Compound & Method & Remark & Result \\
\hline
C2/m NbAs2(001) on R-3 ZnSnF6(01-12) & r2SCAN+rVV10 & this method failed a lab check: work of separation & separation work 1.82 J/m² \\
film of Fe(110) on Li2O(111) & r2SCAN+rVV10 & this method failed a lab check: a work of adhesion's change between two substrates & ideal work of separation (W_sep) 0.850 J/m²; work of adhesion (limited to the metal's work of cohesion) 0.846 J/m²; Young's contact angle 135 deg \\
Fm-3m Rb2Te(111) on Fd-3m Ge(111) & r2SCAN+rVV10 & - & separation work 0.525 J/m²; minimum atom–atom distance between film and substrate 2.89 Å; interfacial dipole shift -3.48 eV \\
AlInN2(100) [wurtzite (11-20)]/BaWO4(001) interface & r2SCAN+rVV10 & - & separation work 1.91 J/m²; minimum atom–atom distance between film and substrate 1.85 Å; interfacial dipole shift 1.23 eV \\
Ni2Ge(001)/Sr2GeSe4(010) interface & r2SCAN+rVV10 & this method failed a lab check: work of separation & separation work 1.21 J/m² \\
film of Ag(111) on Ta2C(01−12) & r2SCAN+rVV10 & - & ideal work of separation (W_sep) 2.56 J/m²; work of adhesion (limited to the metal's work of cohesion) 2.48 J/m²; Young's contact angle 0 deg; metal–substrate distance 2.03 Å \\
NaH(100)/cubic PbTiO3(100) interface & r2SCAN+rVV10 & - & separation work 0.970 J/m²; minimum atom–atom distance between film and substrate 2.04 Å; interfacial dipole shift -2.23 eV \\
Ta(110)/Mg(10-10) interface, lattice match 3 & r2SCAN+rVV10 & - & separation work 2.66 J/m²; minimum atom–atom distance between film and substrate 2.86 Å; interfacial contact potential 1.30 eV \\
Cmcm CaPtO3(011) on I-42d CuGaS2(110), fit 2 & r2SCAN+rVV10 & - & separation work 1.24 J/m²; minimum atom–atom distance between film and substrate 1.94 Å; interfacial dipole shift 0.647 eV \\
PbSe(110)/TiO2(101) (I41/amd) interface & r2SCAN+rVV10 & - & separation work 0.411 J/m²; minimum atom–atom distance between film and substrate 2.55 Å; interfacial dipole shift -0.530 eV \\
P4/nmm SrHBr(001) on P4/nmm PbBrF(001) & r2SCAN+rVV10 & - & separation work 0.459 J/m²; minimum atom–atom distance between film and substrate 3.42 Å; interfacial dipole shift -0.0656 eV \\
Ta(110)/YPt2(110) interface & r2SCAN+rVV10 & - & separation work 4.29 J/m²; minimum atom–atom distance between film and substrate 2.49 Å; interfacial contact potential 0.575 eV \\